DFT results

| Formula | System | Functional | Remark | Result |
|---|---|---|---|---|
| W on Ga's site with added H near the interface of amorphous Al2O3 on β-Ga2O3(-201) | β-Ga₂O₃, 0.3 Å from interface 1 | HSE | one site in one model; a metastable level; the passivant doesn't stay bonded at the defect; not checked against measurements | (+3/+2) trap energy level above the β-Ga₂O₃ valence band (E_T − E_V) 3.41 eV; (+2/+1) trap energy level above the β-Ga₂O₃ valence band (E_T − E_V) 3.37 eV |
| oxygen vacancy close to the interface between amorphous SiO₂ and (010) β-Ga₂O₃ | 0.8 Å into the β-Ga2O3 from interface 1, at a site bonded to 2 Ga + 1 Si | TASK | one site in one model; a metastable level in HSE06; the same calculation in HSE06 missed its lab check | (+1/0) trap energy level above the β-Ga₂O₃ valence band (E_T − E_V) 2.36 eV |